Calculated properties

solid Pt(C8H8NO)2 (C8H8NO has SMILES CC([O-])=Cc1ccccn1), molecular crystal, P21/c symmetry, primitive-cell Z = 2, hypothetical structure with the Pd analogue as template
functional: rev-vdW-DF2
remark: this method missed its lab check on differences between like compounds; this functional's sublimation energies depend on the pseudopotentials
static energy of sublimation ΔE_sub, phonons and molecular vibrations excluded: 150.4 kJ/mol
enthalpy of sublimation at 298 K: 146.6 kJ/mol
intermolecular cohesive energy (molecules fixed in their crystal conformation): 154.1 kJ/mol
monomer relaxation energy E(optimized) − E(crystal geometry): -3.7 kJ/mol

solid Nd(C2H12B2N)3(thf) (C2H12B2N has SMILES [BH3-][N+]([BH3-])(C)C), molecular crystal, space group Pca21, 8 formula units per primitive cell, an ordered model of a disordered crystal
functional: r2SCAN-D4//rev-vdW-DF2
remark: the same calculation in rev-vdW-DF2 missed its lab check on differences between like compounds
static energy of sublimation ΔE_sub, phonons and molecular vibrations excluded: 115.9 kJ/mol
heat of sublimation at 298 K (approximated as static energy − 2RT): 111.0 kJ/mol
D4 dispersion correction to the static sublimation energy: 79.2 kJ/mol